{"compound": "CdZn4S4Se", "space_group": "R3m, #160", "method": "PBE", "remark": "without LO-TO splitting", "ω_max(Γ) [cm⁻¹]": 319}